Calculations on PtF4 in I41md (+1.5% uniaxial strain along [110]) with BLYP (remark: doubtful: the cells may differ in a second way, such as a distortion that only some of them made, so their differences needn't come from the stated change) yield a conduction-band effective mass of 4.47 m0.
Calculations on Ba2HfSnS6 in Pmn21 with DFT (r2SCAN) yield a conduction-band effective mass of 0.39 m0.
With vdW-DF3-opt1, we obtain for BeHg3S4 in P-43m (remark: doubtful: the gap is so narrow that the bands may be inverted) a conduction-band effective mass of 0.07 m0.
With PBEsol+U, we obtain for triclinic Mg3ZnPb2S4Se2 in No. 1 (remark: doubtful: the result may have an error that comes from the set-up or the analysis) a conduction-band effective mass of 1.02 m0.
Calculations on monoclinic NaGaCl3Br in No. 8 (-3.6% uniaxial strain along [010]) with DFT (r2SCAN) yield a conduction-band effective mass of 0.64 m0.
With mBEEF, we obtain for rhombohedral InSbF6 in No. 148 (on the lattice of InAsF6) a conduction-band effective mass of 0.90 m0.
With vdW-DF, we obtain for rhombohedral GaS (gallium(II) sulfide) in No. 166 (-2% biaxial strain in the (10-10) plane) a conduction-band effective mass of 0.37 m0.
With mBEEF, we obtain for beta-beryllium oxide (+3% biaxial strain in the (100) plane, other dimensions held) a conduction-band effective mass of 0.56 m0.